DFT results

Q: What does r²SCAN+rVV10 give for triclinic BaP₁₅ (P-1)?
A: The DOS at E_F is 0.30 per eV per atom.

Q: What does r²SCAN give for Cu3Ag (P4/nmm)?
A: The DOS at E_F is 0.28 per eV per atom.